Simulation summary

compound	symmetry	theory	calculated minimum vertical gap between the valence and conduction bands [eV]
Sn3Sb2Se6	Pnma	hybrid DFT (HSE06)	0.99
HfSnGeS6	P312	hybrid DFT (HSE06)	1.61
Cs2ZrF6	P-3m1	DFT (r2SCAN)	7.71
delta-aluminium oxyhydroxide	Pmn21	hybrid DFT (HSE06)	7.86